Simulation summary

Q: What does HSE06 ΔSCF on r²SCAN geometries give for the (H$_{\mathrm{i}}$ + N$_{\mathrm{i}}$) complex in monoclinic hafnia (space group P2$_{1}$/c) (charge +2, atom: Hf with 7 O at 2.02 to 2.25 Å, 1 H at 2.38 Å and 1 N at 2.45 Å, 2.4 Å from the defect) (remark: such values missed their lab check, which had only other elements; the frozen core may make Hf's shifts 10 to 20% too large)?
A: The Hf 4f core-level binding energy shift from the defect-free crystal is 0.78 eV.

Q: What does r²SCAN ΔSCF on HSE06 geometries give for an added Hf atom (bonded to 6 O at 1.96 to 2.55 Å; 1.0 Å into the amorphous SiO2 from the interface) at interstitial Hf (charge +2; 1.0 Å into the amorphous SiO2 from the interface) in a stack of monoclinic-phase (001) HfO$_{2}$ on top of a-SiO$_{2}$ (remark: atoms' shifts narrowly missed their lab check; one small model of the interface; includes a wider rearrangement of the stack; atoms move off their sites; the frozen core made Hf's shifts 21% too large in test molecules; includes this model's interface dipole)?
A: The Hf 4f CLS vs. the average BE in the defect-free m-HfO$_{2}$ interior is 1.21 eV.

Q: What does r²SCAN ΔSCF give for a Hf atom (bonded to 7 O at 2.04 to 2.38 Å; 2.1 Å from the defect's centre; 3.2 Å into the monoclinic HfO2(010) from the electrode's outer plane) at an O vacancy (2.1 Å into the monoclinic HfO2(010) from the electrode's outer plane) in a stack of monoclinic HfO2(010) between TiN(001) electrodes with 7.5 more O per nm² (remark: atoms' shifts narrowly missed their lab check; one small model of the interface; includes a wider rearrangement of the stack; the frozen core made Hf's shifts 21% too large in test molecules)?
A: The Hf 4f CLS vs. the same atom with the defect absent is 0.13 eV.